DFT results

| crystal | symmetry | method | H–O nearest-neighbor distance [Å] | H–N nearest-neighbor distance [Å] | C–H nearest-neighbor distance [Å] | C–O nearest-neighbor distance [Å] | shortest C–C bond length [Å] |
|---|---|---|---|---|---|---|---|
| C₁₄H₃₀N₄O₁₀ | P1̄, triclinic | r2SCAN+rVV10 | 0.99 | 1.03 | 1.08 | 1.26 | 1.39 |